low-density a-InGaZnO4 (ρ = 5.24 g/cm³), O atom (neighbours Ga at 1.89 Å (which has 4 O), Ga at 2.00 Å (3 O), In at 2.16 Å (5 O); 2.86 Å from the defect) at an O vacancy (charge 0; the missing O was bonded to 1 Ga and 2 Zn; nearest metals Ga at 1.4 Å, Zn at 1.6 Å, Zn at 2.4 Å, Zn at 3.2 Å and In at 3.5 Å)
functional: LAK ΔSCF on r2SCAN geometries
remark: not checked against measurements; a learned potential made the glass
ΔEB(O 1s) with respect to the pristine-film O average: 0.05 eV